* alpha-gallium nitride, N–Fe defect pair (N<sub>i</sub>–Fe<sub>Ga</sub>), charge -1, spin 3/2, about Cs symmetry, nucleus: Ga with 4 N at 1.86 to 1.94 Å, 3.35 Å from the atom with the most spin, mean of 2 alike: HSE06 ⁶⁹Ga quadrupole coupling constant -14.8 MHz, η 0.44, atomic spin population (Voronoi partitioning) 0.001 electrons, s contribution to the site's PAW-sphere spin magnetisation 0.003 electrons, site-projected net spin of p character (PAW sphere) 0.003 electrons, d contribution to the site's PAW-sphere spin magnetisation -0.002 electrons